Relaxed structures from a DFT study of interstitial Ge near the interface of HfO2/SiO2 on Si0.75Ge0.25(001) strained to Si

They can include metastable forms and reference structures, such as a clean host or a free molecule. Learned potentials proposed many of the starting structures, and made any amorphous part.

A periodic cell (Ge23H4Hf33O130Si100, charge -2), relaxed in r2SCAN:
290
Lattice="10.8885 0 0 0 10.8885 0 1.0626 -0.3853 38.1647" pbc="T T T"
O 8.461 8.073 0.138
O 3.057 2.646 0.2
Si 9.576 9.261 0.246
Si 4.219 3.794 0.293
Si 2.113 7.091 0.303
Si 7.308 6.972 0.45
Si 4.284 9.311 0.406
Si 2.017 1.432 0.545
Si 7.611 1.771 0.541
Si 9.334 3.427 0.453
Si 0.395 8.162 1.535
Ge 8.507 5.329 1.642
Si 3.174 5.471 1.608
Si 8.601 0.001 1.673
Ge 0.272 2.546 1.71
Si 5.837 2.741 1.696
Ge 5.755 8.101 1.771
Ge 3.164 10.788 1.844
Si 9.974 6.74 2.948
Ge 1.691 4.111 2.96
Si 4.545 1.341 3.109
Si 7.134 4.058 3.139
Si 1.672 9.435 3.099
Ge 7.169 9.565 3.07
Si 9.911 1.207 3.197
Si 4.44 6.71 3.154
Ge 3.072 2.691 4.396
Si 8.521 2.655 4.436
Si 0.345 5.425 4.414
Si 3.053 8.097 4.446
Ge 8.566 8.076 4.378
Si 5.812 -0.012 4.505
Si 5.814 5.411 4.512
Si 0.395 10.787 4.52
Si 1.723 1.319 5.841
Si 7.172 1.331 5.826
Si 9.88 4.044 5.799
Si 4.421 4.052 5.807
Si 1.697 6.752 5.792
Si 7.174 6.772 5.849
Si 9.893 9.445 5.815
Si 4.42 9.486 5.826
Ge 8.524 -0.061 7.179
Si 3.093 -0.009 7.191
Si 0.346 2.68 7.179
Ge 5.752 2.659 7.17
Ge 3.059 5.41 7.186
Si 8.541 5.417 7.177
Ge 0.319 8.066 7.195
Si 5.795 8.131 7.193
Si 4.421 1.318 8.608
Si 9.885 1.317 8.559
Si 1.678 4.047 8.571
Ge 7.125 4.077 8.562
Si 9.844 6.737 8.62
Si 4.449 6.764 8.571
Ge 1.695 9.51 8.563
Si 7.138 9.485 8.584
Si 0.278 -0.053 9.931
Si 5.811 -0.024 9.94
Si 3.074 2.735 9.917
Ge 8.479 2.64 9.956
Si 0.328 5.391 9.953
Si 5.752 5.418 9.961
Ge 3.089 8.118 9.968
Si 8.485 8.129 9.953
Si 1.675 1.342 11.154
Si 9.815 4.064 11.29
Si 1.671 6.754 11.335
Si 7.1 6.783 11.3
Si 4.49 9.516 11.298
Si 7.113 1.29 11.407
Si 4.425 4.064 11.374
Si 9.809 9.497 11.366
Ge 3.078 0.056 12.525
Ge 11.156 2.603 12.544
Ge 8.446 5.424 12.692
Si 3.082 5.485 12.705
Ge 5.782 8.141 12.747
Si 11.202 8.125 12.685
Si 8.442 -0.074 12.798
Si 5.768 2.678 12.768
Ge 1.654 4.027 13.88
Si 1.742 9.55 13.881
Si 4.389 1.293 14.1
Si 9.856 1.278 14.072
Si 9.84 6.8 14.087
Si 7.078 4.067 14.16
Si 4.321 6.883 14.186
Ge 7.125 9.477 14.344
Si 2.719 2.459 15.23
Si 11.009 5.16 15.235
Si 0.629 0.132 15.288
Si 8.795 2.932 15.321
Si 5.918 5.725 15.433
Si 3.343 8.739 15.372
Si 5.148 10.371 15.407
Si 8.33 7.79 15.611
O 1.659 1.321 15.747
O 9.913 4.048 15.823
O 7.148 6.701 15.905
H 0.888 5.763 16.348
O 3.093 3.273 16.591
O 8.227 2.175 16.663
O 11.253 10.207 16.701
H 5.41 -0.102 16.817
O 5.154 5.387 16.845
O 2.553 8.63 16.855
O 8.962 8.069 17.113
Si 1.334 9.337 17.686
O 6.504 3.546 18.037
Si 7.883 2.704 18.149
Si 2.613 3.36 18.128
O 10.064 5.895 18.157
O 1.091 3.96 18.268
Si 5.334 4.64 18.253
Si 9.832 7.488 18.355
O 11.274 8.223 18.39
O 9.241 3.455 18.671
O 2.692 1.89 18.771
O 3.85 4.207 18.785
Si 10.519 4.478 18.817
O 1.979 10.252 18.862
O 7.448 1.495 19.108
O 5.943 5.57 19.435
Si 2.057 0.749 19.704
O 9.031 7.737 19.776
O 11.432 1.266 20.044
O 6.627 10.084 20.13
Si 7.504 0.551 20.404
O 10.707 4.742 20.393
O 9.1 0.26 20.599
Si 6.33 5.2 20.964
O 2.895 0.585 21.069
Si 10.359 1.047 21.208
O 7.773 4.549 21.259
Si 9.163 8.004 21.373
Hf 5.935 8.822 21.461
O 5.214 4.182 21.595
O 6.31 6.676 21.656
O 7.044 1.225 21.79
O 3.187 5.78 21.842
O 10.308 8.987 21.76
O 9.982 2.435 22.04
Hf 9.668 4.484 21.986
O 4.073 8.258 22.007
O 9.279 6.599 22.235
O 7.805 8.573 22.174
O 2.778 3.17 22.328
O 1.481 7.721 22.317
Si 3.823 4.385 22.364
O 11.007 0.313 22.501
Si 2.95 7.218 22.527
O 5.369 10.285 22.725
Hf 3.083 1.082 22.984
O 11.219 4.842 23.312
Hf 11.523 9.271 23.291
Hf 7.513 6.667 23.471
O 2.526 9.98 23.451
Hf 6.532 0.886 23.683
O 4.874 2.004 23.702
O 1.506 1.859 23.913
O 3.775 4.611 24.026
O 6.385 5.054 23.98
Hf 10.361 1.58 24.114
O 8.78 4.909 24.105
O 8.337 2.037 24.151
O 3.283 7.242 24.202
O 5.81 7.663 24.166
Hf 4.374 9.243 24.284
Hf 1.769 3.862 24.357
O 11.388 7.874 24.821
O 10.543 -0.245 24.89
Hf 10.351 6.084 24.881
O 8.645 7.515 24.916
Hf 4.955 5.983 25.141
O 6.117 10.205 25.064
O 3.628 0.412 25.183
Hf 7.417 3.654 25.163
O 10.905 3.114 25.423
O 1.293 5.533 25.632
O 6.502 1.731 25.698
Hf 4.44 2.273 25.828
O 2.613 3.077 26.105
O 5.508 4.084 26.104
Hf 2.075 7.37 26.184
O 3.627 8.829 26.181
O 6.592 6.364 26.46
O 3.678 6.077 26.683
O 9.686 6.066 26.741
O 8.482 9.854 26.669
Hf 6.687 -0.156 26.927
Hf 8.194 7.677 26.91
Hf 10.41 10.47 26.947
O 1.339 0.833 26.991
O 1.19 9.181 27.013
Hf 2.922 10.551 27.03
O 7.907 3.845 27.052
O 9.812 1.508 27.213
Hf 0.842 2.775 27.333
O 4.605 0.97 27.499
O 6.388 8.883 27.707
Hf 6.399 5 28.022
O 9.888 8.047 28.121
O 1.852 6.969 28.241
O 10.293 3.989 28.331
O 7.155 1.219 28.365
Hf 8.769 2.582 28.53
O 2.122 3.868 28.516
O 4.772 3.788 28.622
Hf 3.29 5.527 28.686
O 7.914 6.284 28.663
Hf 9.846 5.94 28.869
O 5.137 6.46 29.016
O 2.645 9.823 29.003
O 10.518 10.405 29.028
Hf 11.63 8.592 29.124
Hf 5.461 1.98 29.326
O 0.833 1.929 29.494
O 7.159 3.556 29.533
Hf 5.669 8.405 29.533
O 5.3 10.557 29.811
O 3.604 1.59 30.061
O 10.93 7.037 30.253
O 9.182 1.998 30.426
Hf 2.227 3.042 30.394
O 7.303 8.382 30.503
O 2.802 5.152 30.58
Hf 10.794 0.568 30.724
O 9.369 4.822 30.748
Hf 3.501 10.434 30.654
O 4.238 8.511 30.975
O 11.705 9.44 31.038
O 5.684 2.649 31.39
Hf 7.743 3.332 31.532
O 1.793 0.965 31.84
O 11.719 3.769 31.771
Si 10.363 4.636 31.997
Si 7.562 8.487 32.093
O 9.739 0.09 32.347
O 3.331 3.432 32.333
O 6.923 5.016 32.312
Hf 11.001 7.962 32.289
O 2.199 7.26 32.394
O 9.001 7.882 32.386
O 7.313 9.999 32.586
O 7.666 1.733 32.705
Si 4.706 2.676 32.706
Hf 2.3 5.228 32.651
O 11.037 5.89 32.748
O 6.282 7.671 32.79
O 3.109 9.897 32.776
O 4.178 1.161 32.998
O 9.342 3.798 33.004
Si 8.312 0.309 33.057
O 4.524 6.002 33.08
Hf 3.866 8.001 33.066
Si 2.67 0.524 33.162
Si 6.161 6.054 33.245
O 5.411 3.306 34.043
O 11.052 8.78 34.094
O 2.033 0.644 34.61
O 2.297 5.257 34.599
O 8.389 0.206 34.687
Si 9.432 3.717 34.672
O 6.816 6.17 34.737
O 10.917 3.222 34.932
O 3.211 7.706 34.929
O 9.198 5.194 35.206
O 8.311 2.773 35.325
O 9.041 7.721 35.458
Si 10.617 8.22 35.543
O 6.157 1.37 35.642
O 3.677 2.349 35.623
Si 5.242 2.71 35.576
Si 8.172 6.358 35.627
Si 2.278 6.528 35.598
Si 7.781 1.28 35.721
O 11.62 6.978 35.846
Si 2.413 1.435 35.995
H 10.511 1.073 36.352
Ge 11.277 2.405 36.517
O 5.625 3.673 36.835
O 10.826 9.256 36.806
O 2.773 6.005 37.053
O 2.732 0.407 37.212
O 8.186 0.871 37.212
O 7.72 6.167 37.169
H 6 9.582 37.408
O 4.214 7.885 38.002

A periodic cell (Ge23H4Hf33O130Si100), relaxed in r2SCAN:
290
Lattice="10.8885 0 0 0 10.8885 0 1.0626 -0.3853 38.1647" pbc="T T T"
O 8.457 8.042 0.145
O 2.959 2.631 0.168
Si 4.175 3.721 0.234
Si 9.569 9.234 0.217
Si 2.152 7.109 0.289
Si 7.284 6.956 0.414
Si 4.301 9.356 0.415
Si 1.889 1.433 0.483
Si 9.251 3.348 0.517
Si 7.592 1.662 0.551
Si 0.382 8.128 1.508
Si 5.784 2.667 1.648
Ge 8.451 5.295 1.619
Si 3.178 5.439 1.567
Ge 0.244 2.569 1.714
Si 8.601 10.823 1.705
Ge 5.749 8.094 1.758
Ge 3.086 10.808 1.793
Ge 1.676 4.117 2.942
Si 9.937 6.71 2.916
Si 4.479 1.319 3.086
Si 7.075 4.014 3.099
Si 4.426 6.69 3.122
Si 1.641 9.422 3.066
Ge 7.15 9.527 3.081
Si 9.887 1.206 3.19
Si 8.476 2.64 4.433
Ge 3.04 2.691 4.39
Si 0.32 5.414 4.399
Ge 8.55 8.05 4.379
Si 3.028 8.081 4.422
Si 5.77 -0.035 4.485
Si 5.784 5.377 4.502
Si 0.372 10.774 4.516
Si 1.701 1.308 5.832
Si 7.129 1.309 5.811
Si 4.388 4.037 5.806
Si 9.854 4.028 5.782
Si 1.669 6.742 5.776
Si 7.153 6.743 5.835
Si 9.865 9.432 5.808
Si 4.394 9.46 5.811
Si 3.071 -0.03 7.19
Ge 5.726 2.646 7.173
Si 0.318 2.668 7.181
Ge 3.026 5.402 7.188
Si 8.519 5.393 7.183
Ge 0.3 8.058 7.194
Si 5.773 8.111 7.191
Ge 8.489 10.812 7.177
Si 4.396 1.303 8.607
Si 9.852 1.305 8.558
Si 1.652 4.034 8.572
Ge 7.103 4.056 8.564
Si 9.822 6.727 8.617
Si 4.42 6.753 8.573
Ge 1.672 9.496 8.563
Si 7.114 9.467 8.584
Si 11.144 -0.068 9.939
Si 3.048 2.722 9.926
Si 5.789 -0.038 9.951
Ge 8.455 2.631 9.97
Si 0.306 5.38 9.966
Si 5.733 5.401 9.969
Ge 3.063 8.113 9.979
Si 8.461 8.115 9.965
Si 1.651 1.33 11.163
Si 9.792 4.052 11.301
Si 1.651 6.745 11.342
Si 7.077 6.77 11.311
Si 4.464 9.508 11.308
Si 7.091 1.281 11.416
Si 4.402 4.05 11.38
Si 9.789 9.481 11.375
Ge 3.054 0.048 12.543
Ge 11.138 2.595 12.562
Ge 8.423 5.415 12.713
Si 3.061 5.473 12.719
Si 11.185 8.115 12.703
Si 8.42 -0.086 12.816
Si 5.748 2.668 12.787
Ge 5.763 8.134 12.761
Ge 1.634 4.019 13.895
Si 1.723 9.54 13.897
Si 4.37 1.283 14.117
Si 9.837 1.268 14.085
Si 9.821 6.794 14.103
Si 7.058 4.055 14.18
Si 4.304 6.87 14.196
Ge 7.102 9.469 14.361
Si 0.611 0.123 15.309
Si 2.703 2.454 15.25
Si 8.778 2.921 15.342
Si 10.995 5.156 15.257
Si 3.323 8.722 15.39
Si 5.13 10.362 15.434
Si 5.898 5.717 15.455
Si 8.313 7.785 15.632
O 1.642 1.314 15.754
O 9.896 4.041 15.821
O 7.133 6.692 15.906
H 0.881 5.76 16.361
O 3.083 3.28 16.594
O 8.22 2.158 16.677
O 11.236 10.192 16.71
H 5.388 -0.108 16.842
O 5.128 5.393 16.857
O 2.533 8.613 16.86
O 8.948 8.067 17.122
Si 1.318 9.323 17.701
O 6.502 3.556 18.013
Si 2.607 3.359 18.137
O 10.048 5.888 18.148
Si 7.874 2.706 18.161
O 1.084 3.958 18.262
Si 5.327 4.639 18.265
Si 9.817 7.478 18.368
O 11.26 8.209 18.398
O 9.237 3.452 18.671
O 2.689 1.88 18.753
O 3.846 4.198 18.794
Si 10.513 4.476 18.821
O 1.975 10.244 18.857
O 7.425 1.506 19.118
O 5.947 5.57 19.435
Si 2.052 0.745 19.693
O 9.016 7.731 19.782
O 11.43 1.268 20.026
O 6.629 10.086 20.135
Si 7.501 0.556 20.41
O 10.712 4.75 20.39
O 9.098 0.271 20.596
Si 6.341 5.205 20.964
O 2.896 0.577 21.052
Si 10.365 1.05 21.199
O 7.785 4.553 21.252
Si 9.167 8.009 21.377
Hf 5.946 8.827 21.471
O 5.229 4.182 21.591
O 6.324 6.683 21.652
O 10.318 8.991 21.745
O 7.04 1.231 21.794
O 3.201 5.783 21.824
O 9.994 2.437 22.036
Hf 9.675 4.487 21.985
O 4.089 8.26 22.025
O 9.289 6.604 22.237
O 7.814 8.583 22.185
O 2.793 3.167 22.317
Si 3.833 4.387 22.35
O 1.494 7.721 22.309
O 11.029 0.316 22.484
Si 2.96 7.214 22.524
O 5.345 10.309 22.725
Hf 3.091 1.068 22.959
O 11.237 4.846 23.302
Hf 11.533 9.267 23.28
Hf 7.527 6.666 23.471
O 2.536 9.979 23.455
Hf 6.523 0.892 23.681
O 4.853 2.004 23.721
O 1.536 1.854 23.904
O 3.781 4.62 24.01
O 6.407 5.048 23.973
Hf 10.379 1.579 24.099
O 8.351 2.029 24.149
O 8.8 4.902 24.097
O 3.294 7.236 24.201
O 5.823 7.658 24.169
Hf 1.781 3.867 24.341
Hf 4.389 9.231 24.278
O 11.406 7.869 24.815
O 10.553 -0.251 24.866
Hf 10.367 6.081 24.876
O 8.663 7.503 24.917
O 6.156 10.198 25.04
Hf 4.973 5.968 25.134
O 3.658 0.397 25.193
Hf 7.445 3.652 25.161
O 10.929 3.108 25.408
O 1.311 5.523 25.627
O 6.52 1.722 25.694
Hf 4.476 2.26 25.86
O 2.651 3.061 26.072
O 5.527 4.062 26.082
Hf 2.101 7.357 26.168
O 3.652 8.823 26.176
O 6.613 6.342 26.462
O 9.695 6.042 26.734
O 3.701 6.057 26.676
O 8.522 9.821 26.662
Hf 6.754 -0.174 26.902
Hf 8.222 7.645 26.913
Hf 10.447 10.464 26.921
O 1.366 0.82 26.959
O 1.219 9.166 27.002
Hf 2.938 10.531 27.037
O 7.919 3.828 27.056
O 9.831 1.493 27.193
Hf 0.866 2.765 27.32
O 4.605 0.966 27.499
O 6.39 8.895 27.694
Hf 6.424 4.986 28.032
O 9.912 8.004 28.128
O 1.895 6.961 28.232
O 10.313 3.969 28.317
O 7.174 1.195 28.35
Hf 8.793 2.564 28.523
O 2.147 3.864 28.494
O 4.808 3.753 28.599
Hf 3.317 5.519 28.677
O 7.934 6.263 28.67
Hf 9.867 5.914 28.874
O 5.157 6.459 29.017
O 2.68 9.826 29
O 10.55 10.376 28.991
Hf 11.658 8.564 29.108
Hf 5.493 1.948 29.343
O 0.852 1.919 29.447
O 7.184 3.52 29.542
Hf 5.681 8.42 29.524
O 5.313 10.57 29.827
O 3.617 1.589 30.048
O 10.971 7.001 30.245
O 9.212 1.97 30.416
Hf 2.238 3.026 30.372
O 7.321 8.392 30.482
O 2.837 5.125 30.578
Hf 10.816 0.539 30.679
O 9.394 4.799 30.746
Hf 3.502 10.451 30.673
O 4.258 8.529 30.978
O 11.741 9.407 31.006
O 5.722 2.561 31.393
Hf 7.779 3.277 31.542
O 1.782 0.941 31.789
O 11.75 3.76 31.755
Si 10.393 4.622 31.992
Si 7.584 8.447 32.075
O 9.754 -0.021 32.259
O 3.364 3.402 32.336
O 6.912 4.949 32.289
Hf 11.023 7.941 32.264
O 2.231 7.226 32.38
O 9.021 7.828 32.355
Hf 2.343 5.206 32.632
O 7.327 9.942 32.621
O 7.737 1.674 32.719
Si 4.715 2.592 32.687
O 6.297 7.616 32.745
O 11.072 5.871 32.752
O 3.033 9.857 32.793
O 4.135 1.082 32.919
Si 8.371 0.236 33.033
O 9.372 3.782 33.001
Hf 3.902 7.997 33.019
O 4.531 5.97 33.081
Si 2.603 0.496 33.154
Si 6.173 6.006 33.217
O 5.448 3.17 34.032
O 11.067 8.764 34.07
O 1.891 0.731 34.554
O 2.342 5.24 34.633
O 8.572 0.117 34.651
Si 9.573 3.69 34.66
O 6.865 6.117 34.693
O 11.101 3.312 34.814
O 3.266 7.734 34.896
O 8.542 2.673 35.339
O 9.243 5.131 35.258
O 9.08 7.667 35.439
Si 5.346 2.524 35.543
Si 10.638 8.21 35.516
O 6.38 1.287 35.645
O 3.873 1.928 35.592
Si 8.205 6.308 35.599
Si 2.346 6.576 35.574
Si 7.995 1.191 35.695
O 11.69 7.01 35.849
Si 2.335 1.535 35.932
Ge 1.233 3.706 36.324
O 5.616 3.552 36.791
O 10.8 9.247 36.792
O 2.904 6.071 37.008
O 7.703 6.159 37.138
O 2.415 0.482 37.201
O 8.424 0.754 37.176
H 10.537 2.885 37.186
H 6.032 9.628 37.428
O 4.237 7.925 38.035

A periodic cell (Ge23H4Hf33O130Si100, charge -1, net moment 1 μB), relaxed in r2SCAN:
290
Lattice="10.8885 0 0 0 10.8885 0 1.0626 -0.3853 38.1647" pbc="T T T"
O 2.991 2.558 0.07
O 8.358 8.049 0.149
Si 4.1 3.749 0.223
Si 9.494 9.217 0.225
Si 1.708 1.552 0.262
Si 2.074 7.043 0.277
Si 7.221 6.923 0.408
Si 4.151 9.371 0.36
Si 7.457 1.682 0.498
Si 9.036 3.44 0.557
Si 0.289 8.073 1.482
Ge 0.163 2.686 1.619
Si 3.073 5.412 1.591
Ge 2.874 10.866 1.633
Si 5.694 2.697 1.653
Ge 8.298 5.32 1.744
Ge 5.63 8.101 1.672
Si 8.521 10.857 1.651
Si 9.847 6.712 2.939
Si 4.32 1.314 2.997
Ge 1.582 4.118 2.971
Si 1.54 9.432 2.996
Ge 7.054 9.534 3.005
Si 9.819 1.254 3.121
Si 4.338 6.705 3.098
Si 6.936 4.018 3.159
Si 5.649 -0.03 4.401
Si 8.391 2.649 4.408
Ge 2.944 2.677 4.386
Si 0.232 5.422 4.416
Si 2.936 8.111 4.375
Ge 8.446 8.076 4.354
Si 5.659 5.402 4.522
Si 0.274 10.78 4.458
Si 1.603 1.293 5.808
Si 7.023 1.307 5.751
Si 4.279 4.04 5.805
Si 9.763 4.029 5.776
Si 1.587 6.769 5.755
Si 7.064 6.758 5.823
Si 4.308 9.471 5.774
Si 9.772 9.454 5.774
Ge 8.386 -0.064 7.141
Ge 5.647 2.651 7.145
Si 2.985 -0.029 7.166
Si 0.232 2.668 7.161
Ge 2.926 5.416 7.176
Si 8.433 5.403 7.171
Ge 0.207 8.079 7.168
Si 5.684 8.127 7.17
Si 9.76 1.309 8.532
Ge 7.023 4.058 8.547
Ge 1.591 9.5 8.546
Si 4.316 1.307 8.583
Si 1.562 4.04 8.557
Si 9.743 6.737 8.6
Si 4.338 6.759 8.553
Si 7.031 9.475 8.566
Si 11.061 -0.059 9.915
Si 5.711 -0.029 9.936
Si 2.972 2.731 9.905
Si 5.655 5.408 9.95
Si 8.383 8.124 9.947
Ge 8.381 2.64 9.955
Si 11.113 5.388 9.955
Ge 2.984 8.117 9.964
Si 1.574 1.337 11.141
Si 9.719 4.057 11.293
Si 1.58 6.749 11.332
Si 7.004 6.773 11.294
Si 4.39 9.511 11.294
Si 7.02 1.288 11.402
Si 4.329 4.057 11.363
Si 9.716 9.488 11.357
Ge 2.978 0.054 12.523
Ge 11.075 2.604 12.553
Ge 8.351 5.421 12.703
Si 2.996 5.48 12.711
Si 11.116 8.127 12.689
Si 8.356 -0.077 12.804
Si 5.68 2.678 12.772
Ge 5.698 8.139 12.752
Ge 1.577 4.023 13.892
Si 1.658 9.547 13.891
Si 4.304 1.286 14.092
Si 9.78 1.272 14.078
Si 9.759 6.8 14.087
Si 6.996 4.056 14.175
Si 4.248 6.869 14.194
Ge 7.048 9.473 14.353
Si 2.654 2.461 15.244
Si 10.935 5.164 15.241
Si 0.558 0.134 15.31
Si 8.724 2.925 15.335
Si 3.271 8.729 15.373
Si 5.072 10.37 15.412
Si 5.85 5.72 15.455
Si 8.266 7.789 15.63
O 1.586 1.329 15.756
O 9.834 4.054 15.813
O 7.083 6.699 15.904
H 0.815 5.773 16.348
O 3.067 3.273 16.589
O 8.188 2.162 16.681
O 11.197 10.21 16.721
H 5.316 -0.093 16.821
O 5.106 5.392 16.872
O 2.493 8.628 16.852
O 8.912 8.054 17.123
Si 1.286 9.338 17.701
O 6.491 3.557 18.038
Si 2.598 3.358 18.134
Si 7.864 2.708 18.17
O 10.032 5.89 18.165
O 1.075 3.959 18.253
Si 5.318 4.644 18.28
Si 9.793 7.481 18.369
O 11.232 8.22 18.394
O 9.234 3.449 18.67
O 2.68 1.88 18.756
O 3.835 4.195 18.8
Si 10.508 4.476 18.823
O 1.954 10.248 18.862
O 7.428 1.505 19.133
O 5.944 5.576 19.448
Si 2.053 0.746 19.703
O 9.008 7.741 19.792
O 11.438 1.273 20.055
O 6.643 10.086 20.159
Si 7.512 0.559 20.426
O 10.726 4.739 20.392
O 9.109 0.274 20.61
Si 6.377 5.212 20.969
O 2.908 0.577 21.057
Si 10.372 1.051 21.225
O 7.821 4.553 21.241
Si 9.194 8.014 21.385
Hf 5.976 8.827 21.504
O 5.27 4.187 21.603
O 6.375 6.69 21.66
O 10.364 8.979 21.739
O 7.057 1.236 21.811
O 3.234 5.785 21.829
Hf 9.705 4.486 22
O 4.116 8.258 21.999
O 10.017 2.44 22.059
O 9.317 6.605 22.24
O 7.855 8.596 22.213
O 2.842 3.166 22.33
O 1.527 7.716 22.328
Si 3.873 4.394 22.359
O 11.021 0.304 22.51
Si 2.998 7.218 22.529
O 5.357 10.319 22.749
Hf 3.138 1.061 22.965
O 11.278 4.842 23.308
Hf 0.675 9.263 23.295
Hf 7.575 6.677 23.492
O 2.567 9.978 23.463
Hf 6.56 0.888 23.704
O 4.89 2.001 23.747
O 1.574 1.841 23.896
O 3.822 4.636 24.014
O 6.455 5.055 23.973
Hf 10.419 1.568 24.133
O 8.846 4.901 24.11
O 8.393 2.018 24.164
O 3.342 7.253 24.204
O 5.865 7.669 24.169
Hf 1.828 3.858 24.342
Hf 4.418 9.243 24.312
O 11.447 7.868 24.834
Hf 10.416 6.072 24.896
O 8.716 7.497 24.941
O 10.616 10.63 24.9
Hf 5.024 5.97 25.138
O 6.21 10.19 25.055
O 3.706 0.374 25.215
Hf 7.484 3.648 25.17
O 10.984 3.106 25.419
O 1.366 5.519 25.626
O 6.567 1.716 25.707
Hf 4.525 2.244 25.887
O 2.701 3.047 26.064
O 5.572 4.057 26.076
Hf 2.143 7.354 26.185
O 3.702 8.814 26.207
O 6.674 6.332 26.47
O 3.745 6.06 26.663
O 8.582 9.812 26.686
O 9.772 6.046 26.762
Hf 6.806 -0.187 26.923
Hf 8.285 7.635 26.944
O 1.436 0.812 26.997
O 1.274 9.162 27.039
Hf 10.503 10.457 26.963
O 7.977 3.814 27.055
Hf 2.999 10.516 27.088
O 9.897 1.49 27.195
Hf 0.92 2.752 27.334
O 4.676 0.936 27.509
O 6.456 8.884 27.716
Hf 6.494 4.973 28.047
O 1.943 6.951 28.237
O 9.964 8 28.171
O 10.371 3.965 28.34
O 7.247 1.188 28.353
Hf 8.859 2.55 28.545
O 2.218 3.837 28.48
O 4.885 3.736 28.594
Hf 3.373 5.504 28.661
O 8.006 6.235 28.685
Hf 9.937 5.902 28.915
O 5.204 6.454 29.004
O 10.606 10.38 29.032
Hf 0.825 8.562 29.149
O 2.752 9.808 29.053
Hf 5.575 1.938 29.369
O 0.892 1.916 29.477
O 7.275 3.526 29.548
Hf 5.713 8.405 29.542
O 5.39 10.579 29.848
O 3.69 1.587 30.028
O 11.052 6.985 30.266
O 9.264 1.947 30.429
Hf 2.306 3.018 30.373
O 2.88 5.145 30.54
O 7.333 8.239 30.502
Hf 10.878 0.537 30.748
Hf 3.581 10.473 30.726
O 9.493 4.757 30.827
O 4.354 8.557 31.038
O 0.877 9.408 31.049
O 5.802 2.585 31.378
Hf 7.881 3.295 31.563
O 1.896 0.927 31.754
O 0.977 3.746 31.793
Si 10.497 4.571 32.075
Si 7.657 8.431 32.075
O 7.011 4.987 32.212
O 3.451 3.426 32.255
O 9.119 7.876 32.344
Hf 11.115 7.919 32.308
O 9.827 0.09 32.389
O 2.337 7.254 32.392
O 7.399 9.976 32.443
Hf 2.45 5.225 32.619
O 7.749 1.706 32.727
Si 4.791 2.638 32.671
O 11.163 5.86 32.775
O 4.225 1.127 32.929
O 6.437 7.632 32.884
O 3.118 9.902 32.865
Si 8.361 0.259 33.044
O 9.572 3.666 33.103
O 4.658 5.995 33.091
Hf 3.997 8.022 33.077
Si 2.678 0.563 33.192
Si 6.305 5.983 33.236
O 5.46 3.3 33.999
O 11.154 8.721 34.112
O 1.906 0.951 34.49
O 2.394 5.272 34.566
O 8.263 0.066 34.664
O 7.11 5.901 34.653
Si 9.816 3.411 34.781
O 3.376 7.724 34.934
O 11.259 2.764 35.018
O 8.559 2.568 35.337
O 9.546 4.904 35.353
O 9.236 7.459 35.412
O 3.528 2.517 35.467
Si 5.115 2.739 35.527
Si 10.727 8.138 35.549
O 6.126 1.449 35.63
Si 8.431 6.062 35.601
Si 2.451 6.54 35.564
Si 7.742 1.209 35.683
Si 1.911 2.08 35.789
O 11.832 7.013 35.932
O 5.521 3.7 36.798
O 10.764 9.203 36.799
O 2.104 0.85 36.971
O 3.033 5.955 36.961
O 7.842 5.963 37.112
O 8.113 0.736 37.176
H 10.522 3.452 37.297
H 5.884 9.597 37.347
Ge 1.457 3.932 37.519
O 4.088 7.919 38.019
